Calculated properties

Ga₃BNAs₃ (Cm), (010) slab, 3.7-Å-thick slab | r2SCAN+rVV10 | conduction band minimum below the vacuum level: 3.49 eV
scheelite CaWO₄, (101) slab, 14.2-Å-thick slab | PBEsol | conduction band minimum below the vacuum level: 2.06 eV
GaAl₂As₃ (P6₃mc), (101̄0) slab, 6.9-Å-thick slab | PBEsol+D3(BJ) | conduction band minimum below the vacuum level: 3.81 eV
GaAlSe₃ (C2/m), two-dimensional (2D) nanosheet, 1-layer | HSE06+D3(BJ) | conduction band minimum below the vacuum level: 4.18 eV